First-principles data

PET-MAD-S 1.6 (machine-learned potential) gives Zr3HfCN3 in Amm2 a V/N of 12.3 Å³/atom.
GGA-PBEsol gives In4As2PSb in I-4 (-1% biaxial strain in the (001) plane) a V/N of 28.7 Å³/atom.